formula	symmetry	case	method	remark	result
Ge$_{3}$Sc$_{2}$Se$_{3}$Te$_{3}$	C2/m	+1.6% uniaxial strain parallel to [001]	PBE	doubtful: the gap is so narrow that the bands may be inverted	hole eff. mass (directional harmonic avg.) 0.353 m_0
TaNbO5	Cm	-	PBE	-	hole eff. mass (directional harmonic avg.) 2.174 m_0
Al$_{4}$TeSe$_{2}$S	P3m1	+0.8% uniaxial strain parallel to [1$\bar{1}$00]	LDA	-	hole eff. mass (directional harmonic avg.) 0.307 m_0
MgZnW$_{2}$O$_{8}$	P2	-	PBE	-	hole eff. mass (directional harmonic avg.) 2.394 m_0; Voigt–Reuss–Hill shear modulus 53.47 GPa; Young's modulus E in the Hill approximation 141.8 GPa; ν$_{H}$ 0.326; speed of sound (longitudinal, polycrystalline) 5.391 km/s
Mg2Zn3Se2Te3	R3m	-	PBE	-	hole eff. mass (directional harmonic avg.) 0.278 m_0; Voigt–Reuss–Hill shear modulus 19.06 GPa; Young's modulus E in the Hill approximation 49.80 GPa; elastic stiffness c11 72.29 GPa; elastic stiffness c12 29.62 GPa
α-PbO	P4/nmm	-	PBEsol+D3(BJ)	doubtful	hole eff. mass (directional harmonic avg.) 2.523 m_0
ordered AlP$_{0.25}$As$_{0.75}$	Amm2	at the lattice parameters of Ga$_{4}$PAs$_{3}$	PBEsol+SOC	-	hole eff. mass (directional harmonic avg.) 0.234 m_0
AsNbO4	Pna21	-	GLLB-SC	-	hole eff. mass (directional harmonic avg.) 2.640 m_0
Cd$_{3}$SSe$_{2}$	I$\bar{4}$m2	-	AM05	-	hole eff. mass (directional harmonic avg.) 0.196 m_0
YMn2O4	C2/c	under biaxial strain of +2% in the (001) plane, other dimensions fixed	PBE	not the ground state	hole eff. mass (directional harmonic avg.) 1.913 m_0; largest atomic spin magnetic moment 4.417 μ_B; E$_{strain}$ 9.522 meV atom⁻¹; mean in-plane stress (negative in compression) 5.938 GPa
WCr$_{3}$O$_{12}$	Pm	-	rev-vdW-DF2	-	hole eff. mass (directional harmonic avg.) 2.248 m_0
BiGe$_{2}$GaSe$_{5}$	P3m1	-	r²SCAN	doubtful: the gap is so narrow that the bands may be inverted	hole eff. mass (directional harmonic avg.) 0.356 m_0
NaAuBr2	R-3m	at 2 GPa	r²SCAN	doubtful	hole eff. mass (directional harmonic avg.) 1.005 m_0
ordered LiBr$_{0.75}$Cl$_{0.25}$	Pm$\bar{3}$m	-	PBE	-	hole eff. mass (directional harmonic avg.) 1.179 m_0
Al2PBr	-	sheet	PBEsol	-	hole eff. mass (directional harmonic avg.) 0.345 m_0
Mg4ZnSe5	I4/m	-	PBEsol+U	doubtful	hole eff. mass (directional harmonic avg.) 0.320 m_0
Na$_{2}$TaNbSe$_{6}$	R3	-	PBE	-	hole eff. mass (directional harmonic avg.) 0.695 m_0
LiGaMo$_{2}$O$_{8}$	P$\bar{1}$	-2.4% biaxial strain parallel to (010)	r2SCAN+SOC	-	hole eff. mass (directional harmonic avg.) 5.322 m_0
BiFe$_{2}$AlO$_{6}$	R3	-4.5% equibiaxial strain in (0001), other strain components zero	PBE	doubtful	hole eff. mass (directional harmonic avg.) 2.265 m_0
H$_{2}$Mg$_{2}$SiO$_{5}$	Imm2	+1% biaxial strain parallel to (001)	PBEsol	doubtful	hole eff. mass (directional harmonic avg.) 6.436 m_0
LiAsSe$_{2}$	R$\bar{3}$m	-	PBE	doubtful	hole eff. mass (directional harmonic avg.) 0.331 m_0
Cd$_{2}$GeSiN$_{4}$	P2$_{1}$	-	PBE	-	hole eff. mass (directional harmonic avg.) 1.129 m_0
Na$_{2}$Hf$_{3}$Cl$_{8}$	R3m	-	PBEsol	-	hole eff. mass (directional harmonic avg.) 1.574 m_0
Pb4S2TeSe	Pm	-	PBE	doubtful	hole eff. mass (directional harmonic avg.) 0.354 m_0
Sr$_{3}$SnSe	P3m1	-	r²SCAN	-	hole eff. mass (directional harmonic avg.) 0.684 m_0
Li$_{2}$HfWO$_{6}$	R3	ε = -4.5% along [0001], all other strain components zero	PBE	doubtful	hole eff. mass (directional harmonic avg.) 3.342 m_0
Pb$_{2}$HfSnO$_{6}$	C2/m	-	LDA	-	hole eff. mass (directional harmonic avg.) 0.937 m_0; Voigt–Reuss–Hill shear modulus 77.05 GPa; Young's modulus E in the Hill approximation 202.2 GPa; ν$_{H}$ 0.312; speed of sound (longitudinal, polycrystalline) 5.275 km/s
In4Ga2P3As3	Cm	-1.5% biaxial strain in the (001) plane, other dimensions held	PBEsol	-	hole eff. mass (directional harmonic avg.) 0.079 m_0; E$_{strain}$ 6.306 meV atom⁻¹; mean in-plane stress (negative in compression) -2.571 GPa
La$_{4}$Zr$_{3}$O$_{12}$	R$\bar{3}$	-	PBEsol	-	hole eff. mass (directional harmonic avg.) 1.099 m_0
ordered ZnS$_{0.6}$Se$_{0.4}$	R3m	-	PBEsol+D3(BJ)	-	hole eff. mass (directional harmonic avg.) 0.356 m_0
SbInSe$_{2}$Te	R3m	-	optB88-vdW	doubtful: the gap is so narrow that the bands may be inverted	hole eff. mass (directional harmonic avg.) 0.348 m_0
Pb6Se5Te	P3m1	-	PBE	-	hole eff. mass (directional harmonic avg.) 0.345 m_0; elastic stiffness c11 42.99 GPa; elastic stiffness c12 43.98 GPa; elastic stiffness c13 11.76 GPa; elastic stiffness c33 93.29 GPa